## CsBeBr3 [Cmc21]
DD-RSH-CAM results
computed Eg: 7.63 eV

## Li3PSe4 [Pmn21]
PET-MAD-S 1.6 (machine-learned potential) results
bulk elastic modulus: 28 GPa

## Co2Sn3Pb [Fmm2], pressure: 6 GPa
HISS+SOC results
electronic density of states near the Fermi level (within about 0.2 eV): 0.286 states/eV per atom

## Ag3Sb [Pmmn]
r²SCAN results
maximum first-shell Ag–neighbour separation r_max: 3.141 Å

## PdSnF6 [R-3]
PBEsol results
remark: doubtful: two programs disagree under PBEsol
average volume per atom: 15.9 A^3/atom

## Zn2HgSe2Te [Cm], shear strain of +1.5% between the [100] and [010] directions
SOGGA results
lowest zone-centre optic mode frequency (negative when imaginary): 18.02 cm-1

## TiNiCuAl [F-43m]
optB86b-vdW results
formation energy from the elements: -0.49 eV atom⁻¹

## MgMnCo2 [P4/mmm], under biaxial strain of -1.5% in the (001) plane
HSE03 results
remark: doubtful: it relaxed to a cell whose proportions differ from the given one's by over 8%; without LO-TO splitting
highest Γ-point phonon frequency: 251 cm-1

## Zr2Pd4ZnAl [P-3m1]
HSE06 results
formation energy from the elements: -0.88 eV atom⁻¹

## ordered YOCl0.5Br0.5 [P4mm]
HSE06 results
remark: doubtful: it relaxed to a cell whose proportions differ from the given one's by over 8%
formation energy from the elements: -3.23 eV atom⁻¹

## ordered In0.25Ga0.5Al0.25As [Pmm2], under biaxial strain of -1.6% in the (001) plane
PET-OMAD-S (machine-learned potential) results
remark: without LO-TO splitting
highest Γ-point phonon frequency: 369 cm-1

## GaGeTe [C2/m], +2.25% uniaxial strain along [100]
r2SCAN+rVV10 results
total energy per atom referenced to zero strain: 3.829 meV/atom
σ_uniaxial (tensile > 0): 1.961 GPa

## stannite Cu2HgSiTe4 [I-42m]
PET-OMat-S (machine-learned potential) results
average volume per atom: 28.8 A^3/atom

## Ir2InSn [P4/mmm]
LAK results
remark: doubtful
mean Fermi speed: 9.705 10⁵ m/s

## YAu4Sn [P6/mmm]
r2SCAN+SOC results
formation energy from the elements: -0.47 eV atom⁻¹

## TaAs [I41md], uniaxial strain ε = +1% along [001]
HISS results
computed Eg: 0.00 eV

## HfNbGaC [P-3m1]
HSE06 results
lowest zone-centre optic mode frequency (negative when imaginary): 68.13 cm-1

## ordered In0.5Al0.25Ga0.25Se [I-42m]
r²SCAN results
lowest zone-centre optic mode frequency (negative when imaginary): 33.46 cm-1

## IrAlCu6 [P4/mmm]
r2SCAN+SOC results
formation energy from the elements: -0.06 eV atom⁻¹

## TiRh2 [Cmmm], -0.5% biaxial strain in the (001) plane
HSE06 results
lowest zone-centre optic mode frequency (negative when imaginary): 91.36 cm-1

## ZrNbSn [I4/mmm], under biaxial strain of +3% in the (110) plane
PBEsol results
remark: without LO-TO splitting
highest Γ-point phonon frequency: 233 cm-1

## In2Ga4AlAsSb6 [Cm]
PBEsol results
longitudinal sound speed in the polycrystalline material: 4.024 km s⁻¹
transverse elastic wave velocity in the polycrystal: 2.271 km s⁻¹
θD from elastic constants: 244.0 K

## Y3AlO [Pm-3m]
BEEF-vdW results
bulk elastic modulus: 85 GPa

## Ti4RuAg [P4/mmm]
HSE06 results
stiffness matrix element C33: 185.3 GPa
stiffness matrix element C44: 87.23 GPa
VRH Poisson's ratio: 0.259
longitudinal sound speed in the polycrystalline material: 6.036 km s⁻¹
transverse elastic wave velocity in the polycrystal: 3.440 km s⁻¹
θD from elastic constants: 450.1 K